Computed values

Formula, Space group, expt., Theory, Result
BaMg4Ge2, P42/mnm, -, r2SCAN+rVV10, crystal density 3.76 g/cm³; cohesive energy E_c 2.91 eV/atom; DOS at the Fermi level 0.357 per eV per atom
TeI2Br, P-421m, -, r2SCAN+D4, crystal density 4.41 g/cm³; energy relative to competing phases 48 meV per atom
LaScS2, R-3m, -, r2SCAN, crystal density 4.81 g/cm³; energy relative to competing phases 42 meV per atom; DOS at the Fermi level 0.45 per eV per atom
LuSc5Rh4, P4/mmm, -, PBEsol, crystal density 7.47 g/cm³; DOS at the Fermi level 0.79 per eV per atom
Au5Cd, "Cmmm, #65", -, r2SCAN, crystal density 17.00 g/cm³; energy relative to competing phases -3 meV per atom; cohesive energy E_c 3.14 eV/atom; DOS at the Fermi level 0.28 per eV per atom
K4Mg4H3F9, "Pm-3n, #223", -, r2SCAN, crystal density 2.80 g/cm³; energy relative to competing phases 12 meV per atom; cohesive energy E_c 4.02 eV/atom
CsTaB2O6, "Cm, #8", -, r2SCAN, crystal density 4.89 g/cm³; energy relative to competing phases -19 meV per atom; cohesive energy E_c 6.60 eV/atom
CdGa2Te4, I-42m, "CdGa2Te4 (defect chalcopyrite, I-4): density 5.77 g/cm³", r2SCAN+rVV10, crystal density 5.70 g/cm³; energy relative to competing phases 17 meV per atom; cohesive energy E_c 2.91 eV/atom
PdTeSe, "P3m1, #156", -, optB86b-vdW, crystal density 7.84 g/cm³; energy relative to competing phases -7 meV per atom; DOS at the Fermi level 0.48 per eV per atom
Hf2NiSi, "Amm2, #38", -, r2SCAN, crystal density 10.98 g/cm³; energy relative to competing phases 61 meV per atom; cohesive energy E_c 6.21 eV/atom; DOS at the Fermi level 0.99 per eV per atom
CaHfRh4Si4, "P4/mmm, #123", -, r2SCAN, crystal density 7.83 g/cm³; energy relative to competing phases 25 meV per atom; cohesive energy E_c 5.89 eV/atom; DOS at the Fermi level 0.21 per eV per atom
Rb7Au5O2, "Immm, #71", -, r2SCAN, crystal density 6.10 g/cm³; energy relative to competing phases 4 meV per atom; cohesive energy E_c 2.67 eV/atom
RbLiTeO3, "R3m, #160", -, r2SCAN, crystal density 3.88 g/cm³; cohesive energy E_c 3.80 eV/atom
K2PdH4, I4/mmm, -, r2SCAN+rVV10, crystal density 2.49 g/cm³; energy relative to competing phases -27 meV per atom; cohesive energy E_c 2.58 eV/atom
tetragonal LaBiOS2, -, -, r2SCAN+rVV10, crystal density 6.26 g/cm³; cohesive energy E_c 5.14 eV/atom
LiScSe2, I41/amd, -, r2SCAN+rVV10, crystal density 4.32 g/cm³; energy relative to competing phases 34 meV per atom; cohesive energy E_c 4.61 eV/atom
In3AsSe3, "Pmm2, #25", -, r2SCAN, crystal density 5.18 g/cm³; energy relative to competing phases 13 meV per atom; cohesive energy E_c 3.11 eV/atom
HgZn4Te5, "Imm2, #44", -, r2SCAN+rVV10, crystal density 6.23 g/cm³; energy relative to competing phases 6 meV per atom; cohesive energy E_c 2.45 eV/atom
LiNbB4, P6/mmm, -, r2SCAN, crystal density 4.26 g/cm³; energy relative to competing phases 34 meV per atom; DOS at the Fermi level 0.09 per eV per atom
Ba2CaI3Br3, P-62m, -, r2SCAN+rVV10, crystal density 5.04 g/cm³; energy relative to competing phases 44 meV per atom; cohesive energy E_c 3.95 eV/atom
SrAlHO2, P4/mmm, -, r2SCAN, crystal density 4.67 g/cm³; cohesive energy E_c 5.14 eV/atom
Li7B2, Pmmn, -, r2SCAN, crystal density 0.80 g/cm³; energy relative to competing phases 25 meV per atom; cohesive energy E_c 2.69 eV/atom; DOS at the Fermi level 0.31 per eV per atom
SrGeTeS, "Pmn21, #31", -, r2SCAN, crystal density 4.75 g/cm³; cohesive energy E_c 3.93 eV/atom
SrBr2F, "I4/mmm, #139", -, r2SCAN+rVV10, crystal density 3.74 g/cm³; energy relative to competing phases 72 meV per atom; cohesive energy E_c 3.95 eV/atom